formula  symmetry  system  theory  remark  isotropic part of the ²⁹Si hyperfine tensor [MHz]  ²⁹Si dipolar hyperfine coupling T (A∥ = a_iso + 2T) [MHz]
diamond cubic Si  Fd-3m  Pd on Si's site, charge +1, spin 1/2, about C3v symmetry, nucleus: Si with 4 Si at 2.35 to 2.37 Å, 7.83 Å from the atom with the most spin, mean of 3 alike  r2SCAN on HSE06 geometries  the isotropic part lacks core polarization  -8.63  -1.69
beta-silicon nitride  -  pair made of a silicon-on-nitrogen antisite defect and a nitrogen vacancy, charge -3, spin 1/2, on the N site with 3 Si at a mean 1.74 Å and the N site with 3 Si at a mean 1.74 Å, about C1 symmetry, nucleus: Si with 3 N at 1.85 to 1.90 Å and 1 Si at 2.34 Å, with the most spin  DD-PBE0 on HSE06 geometries  the isotropic part lacks core polarization  -334  -17.4
4H-silicon carbide  P63mc  pair made of hydrogen at an interstitial site and hydrogen at an interstitial site, 4H polytype, charge -1, spin 1/2, about C1 symmetry, nucleus: Si with 1 H at 1.81 Å and 4 C at 1.89 to 1.94 Å, 3.88 Å from the atom with the most spin  HSE06  this charge is never the stable one; the isotropic part lacks core polarization  -63.8  -4.53